Computed values

* BaCoO$_2$ in P3$_1$21: r2SCAN+U formation energy per atom -2.09 eV/atom
* MgZn2Sb2As4 in C2/m: r2SCAN+rVV10 formation energy per atom -0.16 eV/atom